Simulation summary

Task: estimate the PBEsol (partly with r2SCAN force constants) + T-matrix and Boltzmann transport result for Ga on Si's site in 4H-SiC [P63mc] (4H polytype, hexagonal (h) Si site, charge -1, no free-carrier scattering, 1e20 defects/cm³) (remark: the same calculation in r2SCAN missed its lab check on dopants that give free carriers; the defect's scattering is probably a little low; from a small supercell, whose images affect the defect strongly).
Answer: mean phonon-defect scattering rate τ⁻¹ at 2 THz from the force-constant perturbation V$_K$ alone 0.010 ns⁻¹, mean phonon-defect scattering rate τ⁻¹ at 3 THz from the force-constant perturbation V$_K$ alone 0.056 ns⁻¹, mean phonon-defect scattering rate τ⁻¹ at 4 THz from the force-constant perturbation V$_K$ alone 0.22 ns⁻¹, mean phonon-defect scattering rate τ⁻¹ at 6 THz from the force-constant perturbation V$_K$ alone 2.8 ns⁻¹, mean phonon-defect scattering rate τ⁻¹ at 8 THz from the force-constant perturbation V$_K$ alone 29 ns⁻¹ and mean phonon-defect scattering rate τ⁻¹ at 12 THz from the force-constant perturbation V$_K$ alone 27 ns⁻¹

Task: estimate the HSE06 (partly with r2SCAN force constants) + T-matrix and Boltzmann transport result for La replacing Ga in monoclinic Ga$_2$O$_3$ (1 × 10²⁰ charge-neutral defects per cm³ on octahedral gallium sites) (remark: the same calculation in r2SCAN missed its lab check; the longest shear waves are probably too slow).
Answer: mean phonon-defect scattering rate τ⁻¹ at 1 THz from the force-constant perturbation V$_K$ alone 0.82 ns⁻¹